Simulation summary

Compound	Symmetry	Case	Theory	Remark	Result
C13H17Br2N5O2Pt	P-1	-	rVV10	doubtful	mean electron effective mass 3.75 electron masses
OsNaCsO4	I-4	+2% uniaxial strain parallel to [001]	HSE06 hybrid DFT	-	mean transverse strain -0.646 %
AgCs2Br7	I4/mmm	-	LAK	-	volume 37.6 Å³ per atom
WTi3O8	Immm	-	HSE06 hybrid DFT	-	calculated band gap 0.00 eV
RuNb8	I4/mmm	+0.5% uniaxial strain parallel to [100]	DFT (PBEsol)	-	volume 16.9 Å³ per atom
GaPdSc	P-6m2	-	WC	doubtful: it includes the strain energy of another functional's geometry	energy relative to the Pnma structure 44.68 meV/atom
Sr2TeSeV4O16	C2/m	under 1.5 GPa	r2SCAN meta-GGA	-	longest distance from O to its first shell of neighbours 1.759 Å; change in volume -3.364 %
Nb2WSi3C6	P3m1	-	vdW-DF3-opt1	-	density of states within about 0.4 eV of the Fermi level 0.294 states/eV per atom
MgCu2-type Ni2Sc	-	+1% uniaxial strain parallel to [001]	r2SCAN meta-GGA	-	density 6.695 g/cm³; mean distance to the nearest neighbour 2.553 Å; shortest distance from Sc to its first shell of neighbours 2.833 Å; longest distance from Sc to its first shell of neighbours 2.968 Å; mean transverse strain -0.347 %
NiCo6Fe2La3	R-3m	-	r2SCAN meta-GGA	-	density 8.203 g/cm³; mean distance to the nearest neighbour 2.542 Å; lattice constant a 5.136 Å; lattice constant c 25.00 Å; mean distance from the La site to its first shell of neighbours 3.154 Å
Sr3CaO12	C2	+5.4% shear strain between [010] and [001]	r2SCAN meta-GGA	-	calculated band gap 2.87 eV
In2CuAu3	P3m1	-	DFT (PBEsol)	-	formation energy 0.01 eV per atom
PdBaO3	P6_3/mmc	-	HSE06 hybrid DFT	-	formation energy -1.44 eV per atom
Se2S	P2_1	(001) in-plane biaxial strain of -3.6%	r2SCAN+D3(BJ)	doubtful: it relaxed to a cell whose proportions differ from the given one's by over 8%	volume 25.2 Å³ per atom
Ni2VSi	P2_1/m	under 20 GPa	SCAN+rVV10	-	density of states within about 0.2 eV of the Fermi level 0.565 states/eV per atom
C22Cl14	C2/m	-	HSE06+D3	doubtful: it relaxed to a cell whose proportions differ from the given one's by over 8%	volume 18.9 Å³ per atom